DFT results

compound; symmetry; case; method; remark; (2+/3+) thermodynamic transition level above the valence band edge [eV]; (2+/3+) thermodynamic transition level below the conduction band edge [eV]
MgZnO2; Pmc21; Re on Zn's site, an ordered alloy; HSE06; "spin-orbit coupling matters here, and is left out; less sure for a partly filled d or f shell; the host's gap may be too narrow"; 2.14; 1.73